NbMo5IrPt (Pmm2) by DFT (PBE) -> average volume per atom 16 Å^3/atom